According to DFT (PBEsol), a substitutional Al impurity at the Ge site (site 2 of 3) in SmMn6Ge6 (space group P6/mmm) (1 in 18) (remark: doubtful) has a spin polarization ratio near the Fermi energy of 54.39 % and a total magnetization of the cell of 47.82 μ_B.

At the DFT (PBEsol) level, a (110) slab of rock salt TmAs (6.1 Å film) shows a spin polarization ratio near the Fermi energy of -83.62 % and a largest single-site spin moment (m_max) of 1.535 μ_B.

At the BLYP level, a substitutional Pt impurity at the Co site in full-Heusler FeCo2Ge (1 in 16) (remark: doubtful) shows a spin polarization ratio near the Fermi energy of -67.81 %.

At the DFT (PBEsol) level, a substitutional Mg impurity at the Si site in L21 Co2FeSi (1 in 8) (remark: doubtful) shows a spin polarization ratio near the Fermi energy of -61.13 %.

At the DFT (r2SCAN) level, rhombohedral SmOF shows a spin polarization ratio near the Fermi energy of 100 % and a largest single-site spin moment (m_max) of 4.946 μ_B.

According to DFT (LDA), a (110) slab of MnRh2Ga (space group Fm-3m) (6.3 Å film) (remark: doubtful) has a spin polarization ratio near the Fermi energy of 36.91 %.

According to DFT (PBEsol), Sr substituting for Na in NaCrF6 (space group Fm-3m) (1 in 4) has a spin polarization ratio near the Fermi energy of 99.72 %, a total magnetization of the cell of 5 μ_B and a largest single-site spin moment (m_max) of 1.118 μ_B.

At the optB88-vdW level, a (11-20) slab of Pt2NiCu5 (space group R3m) (6.6 Å film) (remark: doubtful) shows a spin polarization ratio near the Fermi energy of -33.17 %.

According to DFT (PBEsol), LaCeCuO4 (space group Cmcm) has a spin polarization ratio near the Fermi energy of 48.42 % and a largest single-site spin moment (m_max) of 0.444 μ_B.

At the DFT (PBEsol) level, a (001) slab of Fe2Co (space group Fmmm) (11.9 Å film) shows a spin polarization ratio near the Fermi energy of -48.05 % and a largest single-site spin moment (m_max) of 2.631 μ_B.

At the vdW-DF level, a 2D form of Li2IrCl6 (space group R-3) (2 layers) (remark: doubtful: the smearing may have much effect on the result) shows a spin polarization ratio near the Fermi energy of -36.66 % and a largest single-site spin moment (m_max) of 0.383 μ_B.

According to hybrid DFT (HSE06), Co6CuAu11In12 (space group P31m) (remark: doubtful: the run may have ended in a false, metastable or unconverged electronic or spin state) has a spin polarization ratio near the Fermi energy of -17.23 %.

According to r2SCAN+D3(BJ)-ATM, a (001) slab of NaReF6 (space group Fm-3m) (8.4 Å film) has a spin polarization ratio near the Fermi energy of 100 % and a largest single-site spin moment (m_max) of 1.093 μ_B.

At the DFT (r2SCAN) level, the (0001) surface of Co3Pd (space group P63/mmc) (8.2 Å film) (remark: doubtful) shows a spin polarization ratio near the Fermi energy of -61.99 %.

At the LDA+U level, a (100) slab of TmFe2Si2 (space group I4/mmm) (3.9 Å film) shows a spin polarization ratio near the Fermi energy of -47.85 % and a largest single-site spin moment (m_max) of 1.375 μ_B.

According to hybrid DFT (HSE06), a (101) slab of Co2TlSe2 (space group I4/mmm) (10.9 Å film) (remark: doubtful) has a spin polarization ratio near the Fermi energy of 99.44 %.

At the hybrid DFT (HSE06) level, a substitutional Ti impurity at the vanadium site (site 1 of 3) in V3RuRh4 (space group Amm2) (1 in 12) shows a spin polarization ratio near the Fermi energy of 11.67 % and a largest single-site spin moment (m_max) of 2.021 μ_B.

At the hybrid DFT (HSE06) level, a (110) slab of MnCu2In (space group Fm-3m) (8.6 Å film) (remark: doubtful) shows a spin polarization ratio near the Fermi energy of -29.60 %.

At the hybrid DFT (HSE06) level, a 2D form of NbCo2Te3 (space group P2_1/m) (2 layers) (remark: doubtful: differences from other cells or methods may come from unequal k-meshes, smearings or other settings) shows a spin polarization ratio near the Fermi energy of 58.29 %.

According to DFT (r2SCAN), Ti2CrRh2CoAl2 (space group P-4m2) (remark: doubtful: the average over energy may be far from the value at the Fermi level itself, and can even change the other way) has a spin polarization ratio near the Fermi energy of -19.27 %.

At the hybrid DFT (HSE06) level, a substitutional Co impurity at the Al site in AlB2 (space group P6/mmm) (1 in 18) shows a spin polarization ratio near the Fermi energy of -5.18 % and a largest single-site spin moment (m_max) of 1.938 μ_B.

At the DFT (PBEsol) level, a (100) slab of GdCr2Si2 (space group I4/mmm) (3.8 Å film) (remark: doubtful) shows a spin polarization ratio near the Fermi energy of 2.02 %.

At the DFT (PBEsol) level, TaRu2Fe (space group Fm-3m) shows a spin polarization ratio near the Fermi energy of -21.91 % and a largest single-site spin moment (m_max) of 3.200 μ_B.

According to AM05, the (100) surface of ZrCoPt2 (space group I4/mmm) (3.9 Å film) (remark: doubtful) has a spin polarization ratio near the Fermi energy of -41.42 %.